At the evGW0@r2SCAN level, Rb2SeBr4 (I4/mmm) (-1% biaxial strain in the (110) plane) shows a computed E_gap of 4.44 eV.
According to DD-RSH-CAM, LiAgAl2Se4 (I-42m) (+1.8% shear strain between [110] and [001]) has a computed E_gap of 3.11 eV.
According to evGW0@r2SCAN, Rh4S3OCl4 (P3m1) has a computed E_gap of 1.91 eV.
At the HSE06+D3(BJ) level, HfSn3S3Se5 (P3m1) shows a computed E_gap of 1.05 eV.